Simulation summary

At the RPBE on r2SCAN geometries level, one impact of a neutral 25 eV Br atom on bare silicon (100) with p(2×2) dimer buckling (perpendicular incidence, nominal impact point 0.1 Å from the topmost Si, incidence axis 0.10 Å from Si in the top layer and 1.82 Å from Si 1.4 Å below that layer, T_s = 0 K) (remark: not checked against measurements; not converged with the k-mesh; one trajectory, not a mean) shows a lasting ΔE: relaxed slab with Br and whatever it lost, at rest, minus pristine slab and free Br of 2.41 eV.